* ZrMoS4 (Pmmn), +3.6% uniaxial strain along [100], other dimensions held: DFT-LDA electronic DOS in a window of about ±0.4 eV centered on the Fermi energy 0.630 states/eV per atom
* Pd6SnPb (Fm-3m): DFT (PBEsol) electronic DOS in a window of about ±0.4 eV centered on the Fermi energy 0.436 states/eV per atom, G_H 60.81 GPa, modulus of elasticity (Hill average) 162.9 GPa, largest normal-mode wavenumber at the simulation cell's Brillouin-zone center 199.9 cm⁻¹, Pd3Pb–Pd3Sn mixing energy (Pm-3m endmembers as reference) 4.449 meV atom⁻¹, isotropic Poisson ratio (VRH) 0.340
* La3Y3Bi3Te2Se (Cm), at 1 GPa: HISS electronic DOS in a window of about ±0.4 eV centered on the Fermi energy 0.371 states/eV per atom
* Zr4PdPtSi4 (C2/m): r2SCAN+SOC electronic DOS in a window of about ±0.4 eV centered on the Fermi energy 0.528 states/eV per atom, Zr2PtSi2–Zr2PdSi2 mixing energy (Immm endmembers as reference) -1.581 meV atom⁻¹
* W2TiMoSe8 (Pmm2), +2.25% shear strain between [010] and [100]: HSE06 hybrid DFT electronic DOS in a window of about ±0.4 eV centered on the Fermi energy 0.204 states/eV per atom
* LaZnAl (Imm2): LAK electronic DOS in a window of about ±0.4 eV centered on the Fermi energy 0.486 states/eV per atom
* LaBi2As (C2/m): HISS electronic DOS in a window of about ±0.4 eV centered on the Fermi energy 0.483 states/eV per atom
* CoPdNi4 (P2/m): DFT (PBEsol) (remark: doubtful: it relaxed to a cell whose proportions differ from the given one's by over 8%) electronic DOS in a window of about ±0.4 eV centered on the Fermi energy 1.378 states/eV per atom, DOS spin polarization near E_F -69.88 %, highest spin moment of any atom 1.860 μB
* TaVAu10 (Imm2): HSE06 hybrid DFT (remark: not the ground state) electronic DOS in a window of about ±0.4 eV centered on the Fermi energy 0.350 states/eV per atom, DOS spin polarization near E_F -0.33 %, highest spin moment of any atom 2.661 μB
* Ag3Co4Si4 (I-43m): MS-B86bl electronic DOS in a window of about ±0.4 eV centered on the Fermi energy 0.508 states/eV per atom
* ordered Hf0.5Zr0.5B (Amm2): HSE06 hybrid DFT electronic DOS in a window of about ±0.4 eV centered on the Fermi energy 0.411 states/eV per atom, largest normal-mode wavenumber at the simulation cell's Brillouin-zone center 616.7 cm⁻¹, HfB–ZrB mixing energy (Cmcm endmembers as reference) 0.935 meV atom⁻¹
* ordered Ba0.5Sr0.5Mg2Ag3 (P6/mmm), +4.5% biaxial strain in the (10-10) plane, other dimensions held: HISS electronic DOS in a window of about ±0.4 eV centered on the Fermi energy 0.398 states/eV per atom
* Ti5MoCN5 (P3m1): r2SCAN+D3(BJ)-ATM electronic DOS in a window of about ±0.4 eV centered on the Fermi energy 0.413 states/eV per atom
* NiPdO2 (I4122): DFT (PBEsol) electronic DOS in a window of about ±0.4 eV centered on the Fermi energy 0.446 states/eV per atom, G_H 45.80 GPa, modulus of elasticity (Hill average) 127.5 GPa, largest normal-mode wavenumber at the simulation cell's Brillouin-zone center 629.8 cm⁻¹, PdO–NiO mixing energy (P42/mmc endmembers as reference) 21.72 meV atom⁻¹, isotropic Poisson ratio (VRH) 0.391
* ordered Ga0.25Al0.25In0.5As (P2/m): DFT-LDA electronic DOS in a window of about ±0.4 eV centered on the Fermi energy 0.403 states/eV per atom
* ordered Sr0.5Ca0.5N2 (C2): TASK electronic DOS in a window of about ±0.4 eV centered on the Fermi energy 0.450 states/eV per atom